Calculated properties

compound & system & theory & remark & result \\
\hline
a-SiO$_2$ (4.1 OH/nm²) & band of the Si-O stretch of OH bonded to Si (the 2nd highest in wavenumber of 3 such; one mode per cell) at the reacting site after the step (O)2Hf(NEtMe)2* + H2O → (O)2Hf(NEtMe)(OH)* + HNEtMe (earlier: Hf(NEtMe)4 binds at O-H and loses NEtMe as HNEtMe, then the grafted group loses NEtMe as HNEtMe to another O-H), simulation cell of 1.5 nm² & DFT (PBEsol) & such values missed their lab check in r2SCAN+rVV10; one small patch, and a learned potential made the glass; the product may have lower forms & harmonic wavenumber 1003 cm-1 \\
β-Si$_3$N$_4$(0001) with surface densities of 6.0 nm⁻² for NH$_2$ and 6.0 nm⁻² for NH & band of the antisymmetric N-H stretch of weakly hydrogen-bonded NH2 bonded to Hf and Si (the higher in wavenumber of 2 such; one mode per cell) at the reacting site before the step N-HfCl(NH2)2* + NH3 → N-Hf(NH2)3* + HCl (earlier: HfCl4 binds at N-H and loses Cl as HCl, then NH3 replaces the grafted group's Cl with NH2, releasing HCl (twice)), simulation cell of 1.5 nm² & r²SCAN+rVV10 & such values missed their lab check in r2SCAN+rVV10 & harmonic wavenumber 3597 cm-1; harmonic wavenumber with D in place of H 2653 cm-1 \\
amorphous InGaZnO4 with 6.9 OH per nm² & band of the O-H stretch of hydrogen-bonded OH bonded to Al and In (one mode per cell) at the reacting site after the step O-AlCl2* + H2O → O-AlCl(OH)* + HCl (earlier: AlCl3 monomer binds at O-H and loses Cl as HCl), 1.2 nm² cell & DFT (PBEsol) & such values missed their lab check in r2SCAN+rVV10; one small patch, and a learned potential made the glass; the product may have lower forms & harmonic wavenumber 2753 cm-1 \\